compound  symmetry  system  theory  result
Mo3GaC2  P63/mmc  -  PET-OMat-S (machine-learned potential)  volume per atom 12.4 A^3/atom
Lu2Cu2SrPbS6  Amm2  +0.75% uniaxial strain along [100]  HSE06  cell parameter a 10.13 Å; unit-cell parameter b 3.894 Å; lattice parameter c 12.95 Å; ρ_calc 6.268 g/cm3; avg. NN distance r_NN 2.505 Å; min. Sr–1NN distance 2.973 Å